First-principles data

- In3P2As [P3m1], neutral As-on-In antisite (next to 3 As and 1 P), 24-atom cell, from the pure elements: PBEsol ΔEf 1.6 eV
- CoNiSi4 [R-3m], neutral antisite Si on the Ni sublattice, 24-atom cell, from the pure elements: revTPSS (remark: doubtful: it includes the strain energy of another functional's geometry) ΔEf 3.0 eV
- IrCo2 [P-3m1], neutral Co-site vacancy, 27-atom cell, Ir-rich: MACE-MPA-0 (machine-learned potential) (remark: not the ground state) ΔEf 1.9 eV
- Si3C [Imm2], neutral C-site vacancy, 40-atom cell, Si-rich: PBEsol ΔEf 0.6 eV
- MoNiP [P-62m], neutral P-site vacancy (3-fold site), 27-atom cell, from the pure elements: PET-OMAD-S (machine-learned potential) ΔEf 3.2 eV
- In4AlAs2Sb3 [Cm], neutral In-site vacancy (site 3 of 4), 30-atom cell, from the pure elements: PBEsol ΔEf 1.8 eV
- MnPd2Li [Fm-3m], neutral Pd-site vacancy, 32-atom cell, from the pure elements: PBEsol ΔEf 1.8 eV
- B2Al3P4As [R3m], neutral P-site vacancy (site 3 of 4), 40-atom cell, from the pure elements: PBEsol ΔEf 3.1 eV
- Ba2TiSnO6 [Amm2], neutral Ba vacancy, 30-atom cell, from the pure elements: rSCAN (remark: doubtful: it includes the strain energy of another functional's geometry) ΔEf 9.8 eV
- tetragonal perovskite PbTiO3, neutral O-site vacancy (next to 2 Ti), 30-atom cell, from the pure elements: SevenNet-0+D3(BJ) (machine-learned potential) ΔEf 5.1 eV
- TiSnS3Te [P3m1], neutral Te interstitial, 24-atom cell, from the pure elements: optB88-vdW (remark: doubtful: it includes the strain energy of another functional's geometry) ΔEf 3.0 eV
- TiVCo2Si2 [Pmn2_1], neutral antisite Si on the Co sublattice (site 2 of 2), 24-atom cell, from the pure elements: PET-OMat-S (machine-learned potential) ΔEf 0.9 eV
- MgCdS2 [P3m1], neutral Mg-site vacancy, 36-atom cell, from the pure elements: PBE ΔEf 5.8 eV
- Ge2STe [R3m], neutral antisite Ge on the Te sublattice, 28-atom cell, from the pure elements: LDA (remark: doubtful: it includes the strain energy of another functional's geometry) ΔEf 1.8 eV
- YNi2Ge2 [I4/mmm], neutral H interstitial, 25-atom cell, from the pure elements: r2SCAN (remark: doubtful: it includes the strain energy of another functional's geometry) ΔEf 0.2 eV
- Ga2NAs [Cm], neutral N-site vacancy (site 1 of 4), 32-atom cell, from the pure elements: MACE-MPA-0 (machine-learned potential) ΔEf 1.3 eV
- Rb2CdCl4 [I4/mmm], neutral Cd-site vacancy, 35-atom cell, from the pure elements: PET-OMat-S (machine-learned potential) ΔEf 5.1 eV
- Sn3Si2 [Cm], neutral Sn-site vacancy (site 3 of 6), 30-atom cell, Si-rich: PBEsol ΔEf 1.8 eV
- LaRhSi3 [I4mm], neutral native Si interstitial, 25-atom cell, from the pure elements: PBEsol ΔEf 2.5 eV
- ScTaO4 [Pc], neutral Ta-site vacancy, 24-atom cell, from the pure elements: SCAN (remark: doubtful: it includes the strain energy of another functional's geometry) ΔEf 14.6 eV
- SiGe [Pmma], neutral Ge vacancy, 32-atom cell, Si-rich: PBE ΔEf 3.0 eV
- YSc2Al3N6 [C2/m], neutral N vacancy (site 2 of 2), 36-atom cell, from the pure elements: optB88-vdW (remark: doubtful: it includes the strain energy of another functional's geometry) ΔEf 4.1 eV
- AlNbCSi [R3m], neutral antisite Al on the Si sublattice, 28-atom cell, from the pure elements: PBEsol ΔEf 0.1 eV
- TaSi3C3Sn [Pmm2], neutral Sn-site vacancy, 32-atom cell, from the pure elements: PBE ΔEf 2.7 eV
- Pt3SeS5 [P3m1], neutral S-site vacancy (site 3 of 5), 36-atom cell, from the pure elements: PET-OMAD-S (machine-learned potential) (remark: doubtful: it includes the strain energy of another functional's geometry) ΔEf 2.0 eV
- Ta2NbC3 [P-3m1], neutral Ta-site vacancy, 24-atom cell, from the pure elements: PET-OMAD-S (machine-learned potential) ΔEf 4.6 eV
- SnPbSe2 [P4/mmm], neutral antisite Se on the Pb sublattice, 32-atom cell, from the pure elements: MACE-MPA-0 (machine-learned potential) ΔEf 2.4 eV
- Zn3SeTe2 [P3m1], neutral Zn-site vacancy (site 4 of 6), 36-atom cell, from the pure elements: PBEsol ΔEf 1.9 eV
- FeB-type HfSi, neutral Hf-site vacancy, 32-atom cell, Si-rich: PBEsol ΔEf 2.0 eV
- Ge5Si3 [Cm], neutral Ge-site vacancy (site 2 of 5), 32-atom cell, Si-rich: LDA (remark: doubtful: it includes the strain energy of another functional's geometry) ΔEf 2.6 eV
- Mg2GaAl3O8 [Cm], neutral O vacancy (site 2 of 8), 28-atom cell, from the pure elements: TPSS (remark: doubtful: it includes the strain energy of another functional's geometry) ΔEf 4.4 eV
- cubic Y2O3 [Ia-3], neutral Li interstitial, 40-atom cell, Y-rich: WC (remark: doubtful: it includes the strain energy of another functional's geometry) ΔEf 1.5 eV